rVV10 predicts that monoclinic Cu3Al2InSe6 (C2, No. 5) has a mean distance from Al to its 8 nearest neighbours of 2.657 Å and a mean distance from In to its 8 nearest neighbours of 2.784 Å.